{"formula": "MoSeTe₃Ti", "sg": "P3m1, No. 156", "case": "Mo_Ti⁰ defect, 24-atom cell", "xc": "DFT-LDA", "remark": "doubtful", "net spin moment of the cell [μB]": 0.294, "largest spin moment on one atom [μB]": 0.156}
{"formula": "TaVNbTe6", "sg": "Cm", "xc": "DFT (PBEsol)", "density [g/cm³]": 8.096, "mean distance to the nearest neighbour [Å]": 2.680, "lattice constant a [Å]": 14.52, "lattice constant b [Å]": 3.568, "lattice constant c [Å]": 9.252, "β of the conventional cell [°]": 111.0}
{"formula": "lanthanum", "case": "slab cut parallel to the (101̄0) plane, about 10 Å thick", "xc": "DFT-LDA", "density of states within about 0.2 eV of the Fermi level [states/eV per atom]": 1.653}
{"formula": "AlC₂V", "sg": "P6₃mc, No. 186", "case": "(101̄0) slab, 11.4 Å film", "xc": "DFT (PBEsol)", "surface energy [J/m2]": 1.91}
{"formula": "SSe₂Zn₃", "sg": "P6₃mc, No. 186", "case": "(101̄0) slab, 6.9 Å film", "xc": "DFT (PBE)", "mean distance to the nearest neighbour [Å]": 2.356, "distance between the film's outermost nuclei [Å]": 5.110, "shortest distance between two atoms [Å]": 2.234}
{"formula": "I₁₂K₈PbSn", "sg": "P2/m, No. 10", "xc": "PET-OMat-S+D3(BJ) (machine-learned potential)", "bulk modulus [GPa]": 13}
{"formula": "S₆TaTe₂W₃", "sg": "P3m1, No. 156", "case": "Sb_Te defect (next to 3 Ta), 1 in 6", "xc": "DFT (PBE)", "density of states within about 0.4 eV of the Fermi level [states/eV per atom]": 0.178}
{"formula": "C15 Fe₂Lu", "case": "Ru_Fe defect, 1 in 16", "xc": "DFT (PBE)", "substitution energy [eV]": -0.53}
{"formula": "Al₃As₂P", "sg": "Cm, No. 8", "case": "Pᵢ⁰ defect, 36-atom cell, from the pure elements", "xc": "PET-OMat-S (machine-learned potential)", "formation energy [eV]": 2.90}
{"formula": "CdMgO₈S₂", "sg": "Amm2, No. 38", "xc": "MACE-MPA-0 (machine-learned potential)", "remark": "doubtful: the cell and its end members may not have kept one structure", "energy of mixing from MgSO4 and CdSO4 in the Cmcm structure [meV/atom]": 22.57}
{"formula": "Sn5GeC6", "sg": "P31m", "xc": "DFT (PBEsol)", "density [g/cm³]": 6.734, "mean distance to the nearest neighbour [Å]": 2.091, "lattice constant a [Å]": 6.058, "lattice constant c [Å]": 5.727, "mean distance from Sn to its 4 nearest neighbours [Å]": 2.176, "mean distance from Ge to its 4 nearest neighbours [Å]": 1.998}
{"formula": "skippenite (Bi₂Se₂Te)", "sg": "R3̄m, No. 166", "case": "ultrathin sheet, 2 layers", "xc": "r2SCAN+D3(BJ)", "cleavage energy [J/m2]": 0.33}
{"formula": "PbSiO4", "sg": "Pmn21", "case": "(100) surface, 7.5 Å film", "xc": "DFT (PBE)", "ionization potential [eV]": 6.28}
{"formula": "CoMoTa₂", "sg": "Fm3̄m, No. 225", "xc": "DFT (PBE)", "remark": "without LO-TO splitting", "highest zone-center phonon [cm-1]": 233}
{"formula": "Al₂B₃InN₆", "sg": "Cm, No. 8", "xc": "DFT (PBEsol)", "volume [Å³/atom]": 8.7}
{"formula": "21R-silicon carbide", "sg": "R3m, No. 160", "case": "Ga_Si defect (site 2 of 7), 14.3% Ga", "xc": "DFT (PBE)", "theoretical widest gap near the Fermi level [eV]": 0.976, "theoretical gap between filled and empty levels [eV]": 0.000, "experimental value": "undoped SiC (21R, R3m): band gap 2.86 eV (4.2 K, indirect, exciton gap (exciton binding energy not added))"}